Computed values

Within optB88-vdW, SrPdTe (space group Fdd2) is found to have a calculated energy band gap of 0.21 eV.

The (110) surface of Fr2ScInCl6 (space group Fm-3m) (15.4 Å film) was studied in HSEsol, where its calculated energy band gap equals 4.01 eV.

Within HSE06, In3Hf5(110) surface (space group P4/mmm) (10.9 Å film) is found to have a calculated energy band gap of 0.00 eV.

Within HISS, Mg4GaSn (space group P4/mmm) is found to have a calculated energy band gap of 0.00 eV.

Within HSE06, BiLuO4 (space group C2/c) is found to have a calculated energy band gap of 2.28 eV.

A (10-11)-cut slab of HfB2 (about 15 Å thick, with Ti for the outermost Hf) was studied in HSE06, where its calculated energy band gap equals 0.00 eV.

Within PBEsol, In2Pd2Sc(10-10) surface (space group P-3m1) (11.8 Å film) is found to have a calculated energy band gap of 0.00 eV.

Within HSE06+D3(BJ), a 2D sheet of Mo2W2NbS10 (space group Cm) (2 layers) is found to have a calculated energy band gap of 0.00 eV.